First-principles data

compound; symmetry; case; theory; result
LaGaAlSb3; P3m1; -; PBE+D3(BJ); orientationally averaged effective hole mass (harmonic average) 0.179 m_e
orthorhombic Al1 Ga2 N3; #71; uniaxial [001] strain of +1%; DFT (PBEsol); "orientationally averaged effective hole mass (harmonic average) 0.599 m_e; energy relative to the unstrained structure 1.040 meV per atom; uniaxial stress (tension positive) 4.125 GPa"